Calculated properties

HSE06 gives S at the O position in rutile tungsten dioxide (P42/mnm, No. 136) (25% S doping) a density of states within about 0.4 eV of the Fermi level of 0.220 states/eV per atom.

r²SCAN gives Pt substituting for Cu in CoAu2CuSn4 (P2/m) (1 in 4) a density of states within about 0.4 eV of the Fermi level of 0.452 states/eV per atom.

HSE06 gives a neutral Zr vacancy in Sc2ZrAl5 (I4/mmm) (32-atom cell) a density of states within about 0.4 eV of the Fermi level of 0.359 states/eV per atom.

HSE06 gives a neutral vacancy on the Si sublattice in As1 Rh2 Si1 Sr1 (I4mm, No. 107) (periodic cell with 25 atoms) a density of states within about 0.4 eV of the Fermi level of 0.312 states/eV per atom.

r2SCAN-L predicts that a neutral Hf-on-Sc antisite in Sc2HfPt9 (P4/mmm) (24-atom cell) has a density of states within about 0.4 eV of the Fermi level of 0.467 states/eV per atom.

HSEsol gives a neutral vacancy on the S sublattice (next to 3 La and 3 Y) in La3 S8 Y5 (R-3m, No. 166) (periodic cell with 32 atoms) a density of states within about 0.4 eV of the Fermi level of 0.408 states/eV per atom.

PBEsol predicts that Si at the Ga position in Ga1 Ta1 V2 (P4/mmm, No. 123) (1 of 8 replaced) has a density of states within about 0.4 eV of the Fermi level of 0.833 states/eV per atom.

r2SCAN+D3(BJ) gives Cu2 O4 S2 Sb2 Y1 (I4/mmm, No. 139) a density of states within about 0.4 eV of the Fermi level of 0.286 states/eV per atom.

PBEsol gives Bi1 C4 Ga4 Ta7 (Cm, No. 8) (dopants close together) a density of states within about 0.4 eV of the Fermi level of 0.354 states/eV per atom.

r2SCAN+rVV10 gives a neutral vacancy on the Ni sublattice in Ca2 N1 Ni1 Pt1 (P4/mmm, No. 123) (periodic cell with 30 atoms) (remark: doubtful) a density of states within about 0.4 eV of the Fermi level of 0.219 states/eV per atom, a spin polarisation near the Fermi level of -6.24 %, a net spin moment of the cell of 2.005 μB and a largest spin moment on one atom of 0.820 μB.

r2SCAN+SOC predicts that Ca5NbN4F2 (Amm2) has a density of states within about 0.4 eV of the Fermi level of 0.196 states/eV per atom.

r2SCAN+SOC gives A15 Mo3Sn (Pm-3n, No. 223) a density of states within about 0.4 eV of the Fermi level of 0.552 states/eV per atom.